| crystal | space group | case | theory | remark | result |
|---|---|---|---|---|---|
| tetragonal perovskite PbTiO$_3$ | - | under uniaxial strain of +3% in the [110] direction | DFT (PBE) | - | theoretical band gap 1.87 eV |
| Mo$_2$Se$_3$Te | P3m1, #156 | -1.5% (0001) biaxial strain | PBE+D3(BJ) | doubtful | static dielectric constant κ 16.5 |
| Au4Ag5Sn3 | P3m1 | +2.4% biaxial strain in the (0001) plane | PET-OMat-S (machine-learned potential) | - | volume per atom 20.3 Å^3/atom |
| CaPbPt$_3$O$_8$ | R3m, #160 | - | DFT (PBEsol) | doubtful: it includes the strain energy of another functional's geometry | formation enthalpy -1.13 eV per atom |